4H-NbSe2 by DFT (LDA) (remark: doubtful) -> density of states within about 0.4 eV of the Fermi level 0.705 states/eV per atom
MnP (Pnma), (001) surface, 8.7 Å film by DFT-PBEsol (remark: doubtful) -> density of states within about 0.2 eV of the Fermi level 1.293 states/eV per atom
ZrTe2 (P-3m1), nanosheet, 4 layers by DFT-PBEsol -> work function 4.9 eV
WMoGeSi3 (Amm2), (010) surface, 4.6 Å film by r²SCAN+rVV10 (remark: doubtful: it includes the strain energy of another functional's geometry) -> surface energy 2.4 J/m2
TiTaSi4, film with its surfaces parallel to the (110) planes, about 8 Å thick (on the ordered crystal's own axes) by DFT-PBEsol -> work function 4.3 eV
RhNiAs (P4/nmm), neutral As-on-Ni antisite, 24-atom cell, from the pure elements by DFT-r2SCAN (remark: doubtful: it includes the strain energy of another functional's geometry) -> defect formation energy 4.3 eV
WMo3S8 (Cm), nanosheet, 2 layers by DFT-PBE -> mean electron mass 0.41 m_e
TiPdSi2(110) surface (Pmc2_1), 8.8 Å film by MS2 -> density of states within about 0.2 eV of the Fermi level 0.510 states/eV per atom
MnPdTe2(10-10) surface (P-3m1), 10.7 Å film by DFT-PBEsol -> density of states within about 0.2 eV of the Fermi level 0.533 states/eV per atom, spin polarisation near the Fermi level 15.09 %, largest spin moment on one atom 3.773 μB
GeBiSbSe4 (R3m), Ti atom occupying a Bi lattice site (Ti_Bi), 1 in 4 by DFT-PBEsol -> net spin moment of the cell 0.959 μB, largest spin moment on one atom 0.566 μB
Sr2TiMnO6 (Fm-3m), neutral Ti vacancy, 40-atom cell, from the pure elements by DFT-PBEsol (remark: not the ground state) -> defect formation energy 12.3 eV
Ti2Pt2GeSi (R3m) by DFT-PBEsol -> lowest optical phonon at the zone centre (negative if imaginary) 90.24 cm⁻¹